First-principles data

[HSE06 hybrid DFT] Ge3As4 (space group #227): mean atomic volume = 22.1 A^3/atom
[DFT (PBEsol)] intermetallic LaCuPt2Zn2 (space group #66): mean atomic volume = 17.0 A^3/atom
[HSE06 hybrid DFT] TaRhNi4 (space group F-43m), +1.5% biaxial strain in the (001) plane: mean atomic volume = 12.0 A^3/atom
[rMS-RPBEl] YAgSSe (space group R-3m): mean atomic volume = 23.7 A^3/atom